Calculated properties

| Formula | Space group | Case | Theory | Remark | Result |
|---|---|---|---|---|---|
| HfAl3 | I4/mmm, No. 139 | random distribution of aluminum vacancies, tetragonal D022, Al-site defect fraction 8%, equivalent to 6.2 in every 100 lattice sites | DFT (PBEsol) | - | typical nearest-neighbor distance d(Hf–Hf) 3.88 Å; typical shortest Hf–Al distance for each Hf atom 2.76 Å; typical nearest-neighbor distance d(Al–Al) 2.75 Å |
| hafnium disilicide | Cmcm, No. 63 | Si randomly substituted for Hf, Hf-site fraction 18%, overall site fraction 5.9/100 | DFT (PBEsol) | many defects may have changed form on relaxing | typical nearest-neighbor distance d(Hf–Hf) 3.50 Å; typical shortest Hf–Si distance for each Hf atom 2.66 Å; typical nearest-neighbor distance d(Si–Si) 2.42 Å |